At the r2SCAN+D4 level, MoLi$_3$Br$_6$ (No. 157) shows a maximum local magnetic moment of 1.81 μ_B, a magnetization of 0.00 T and a ferromagnetic stabilization energy relative to the lowest competing magnetic order of -121 meV per magnetic atom.
At the HSEsol level, CuCs$_2$SbBr$_6$ (No. 160) shows a theoretical bandgap energy of 2.62 eV.
At the HSEsol level, CdNa$_2$SiS$_4$ (No. 82) shows a ΔH$_f$ of -1.02 eV atom⁻¹.
At the DFT-r2SCAN level, BaB2S2O10 (P3221) shows a net spin moment of 0.00 μ_B/atom.